Simulation summary

Q: What does optB88-vdW//rev-vdW-DF2 give for an adlayer of Cp on Mo(111) (cell cross-section 1.2 nm^2) (remark: not checked against measurements; a forced packing, past saturation)?
A: The average formation energy per adsorbed species at 5.0 per square nanometre, relative to CH4 and H2 in the gas phase is 4.92 eV and the average formation energy per adsorbed species at 5.8 per square nanometre, relative to CH4 and H2 in the gas phase is 8.95 eV.

Task: estimate the r²SCAN ΔSCF on r²SCAN+rVV10 geometries result for a surface N atom (bonded to 4 Ga; 2.5 Å below the surface's top heavy atom; one of 6 alike) of GaN(10-10), with one F on each top Ga and one H on each top N (remark: its lab check passed, but had no case like this).
Answer: N 1s core-electron binding energy (CEBE) relative to vacuum after calibration to a single measured line 403.87 eV, N 1s BE shift from the substrate signal 0.15 eV, N 1s BE shift from the substrate line (initial-state part only) -0.08 eV and relaxation contribution to the N 1s chemical shift with respect to the substrate peak 0.23 eV

Q: What does RPBE//r²SCAN+rVV10 give for the reaction In* + 3 F* + 3 Hacac(g) → In vacancy + In(acac)3(g) + 3 HF(g) at a top In atom (originally bonded to 6 F) on InF3(01-12) (1.17 nm² cell) (remark: r2SCAN+rVV10 missed its lab check on which materials etch)?
A: The overall reaction energy, normalized per atom removed is 2.69 eV.

Task: estimate the r²SCAN (VASP) result for In on Ge's site at the intrinsic stacking fault on (111) in Ge [Fd-3m] (charge -1) (remark: not checked against measurements).
Answer: ΔE_seg (site adjacent to the fault plane, nearest position, negative = segregation favored) -0.035 eV

Q: What does r2SCAN give for an extra Ga atom in organosilicate glass (SiCOH) with one methyl group to each Si (charge +1, Fermi level at the gap centre, ⟨lowest-energy site⟩ averaged over the simulation cells) (remark: not checked against measurements; the glass is a bond-switching model)?
A: The solution energy with bulk gallium as the reference state is 1.65 eV and the E_sol vs. isolated Ga atom is -1.18 eV.

Task: estimate the RPBE result for Mg at the Mo/α-Al2O3 coincidence phase boundary, (110) plane of Mo against the Al-terminated (0001) plane of α-Al2O3 (one solute per 0.77 nm² of interface, lattice-matched at 11:4 surface cells with a 7.1° twist, mismatch strain of 2.4% and -3.9% taken up by Al2O3) (remark: the same calculation in r2SCAN missed its lab check; an idealized interface, with no sites tried inside the Al2O3; the cell's two interfaces act on each other across the thin layer).
Answer: Rice-Wang change in work of separation per solute atom, solute on the Mo fracture surface (negative if embrittling) 0.19 eV

Q: What does TASK on r²SCAN geometries give for SiGe (F-43m) at a substitutional B doping level of 7.3×10²⁰ cm⁻³ (Ge-site dopant fraction x = 3.12%) (chemically ordered alloy, periodic neutral impurities, r2SCAN lattice of the undoped host, spin-orbit coupling neglected) (remark: the same calculation in HSE06 missed its lab check)?
A: The optical mass m_opt of the pristine host in the rigid-band approximation (RBA) at equivalent hole doping is 0.293 mₑ and the unscreened intraband plasma energy ħω_p of the dopant-free host with the Fermi level rigidly shifted to the same hole density is 1.86 eV.

Task: estimate the r2SCAN result for Te on Si's site in diamond cubic Si [Fd-3m] (net spin 0 μB at charge +2 and 1 μB at charge +1) (remark: such values missed their lab check).
Answer: spectral width of the emission at T = 0 K (e⁻ capture, initial q = +2) 0.07 eV and spectral width of the emission at T = 0 K (h⁺ capture, initial q = +1) 0.07 eV

Task: estimate the transition-state theory on rev-vdW-DF2//r²SCAN+rVV10 result for bis(dimethylamino)dimethylsilane adsorbed on bare C54 TiSi2(001) surface (1.57 nm² supercell, gas pressure 10 Pa) (remark: not checked against measurements; the slab has a lower form).
Answer: log10 of the equilibrium fractional coverage by the intact molecule at 250 °C, ignoring reactions -4.5

Q: What does HSE06 ΔSCF on r²SCAN geometries give for a Ga vacancy (V_Ga) in zinc-blende GaP [F-43m, cubic] (charge -3, atom: Ga with 4 P at 2.31 to 2.39 Å, 3.8 Å from the defect) (remark: such values missed their lab check, which had only other elements)?
A: The EB(Ga 2p) − EB(Ga 2p, perfect crystal) is -1.03 eV.

Q: What does HSE06 ΔSCF on r²SCAN+rVV10 geometries give for a Ta atom (in C6H20N4Ta; bonded to 4 N, and to N of the surface) of the adsorbed product of the step N-Ta(NMe2)4* + NH3 → N-Ta(NH2)(NMe2)3* + HNMe2 (earlier: Ta(NMe2)5 binds at N-H and loses NMe2 as HNMe2) on NH2- and NH-covered beta-phase Si3N4(0001) (6.0 and 6.0 per nm², respectively) (0.67 nm⁻² coverage) (remark: its lab check passed, but had no case like this; its calibration, in a metal, may not carry over; the product may have lower forms; less sure for a transition metal in a compound)?
A: The Ta 4f7/2 core ionization energy (relative to the vacuum level of the surface with no adsorbate, calibrated using one experimental peak) is 28.65 eV.

Task: estimate the HSE06 result for polar orthorhombic (Pca2_1) Hf0.5Zr0.5O2, Y on 6.25% of cation sites, Ce on 3.12% of cation sites, compensating O vacancies on 1.56% of O sites (no applied stress, random alloy modelled by one Zr15Hf14Y2CeO63 SQS, single-domain, axis convention: 1 the longest axis, 3 parallel to P on the fluorite-referenced branch) (remark: not checked against measurements).
Answer: d33 -1.4 pm/V, d31 -3.0 pm/V, d32 -2.2 pm/V, d15 -2.7 pm/V, d24 6.9 pm/V and effective thin-film piezoelectric constant d33,f, clamped in plane, along c -2.98 pm/V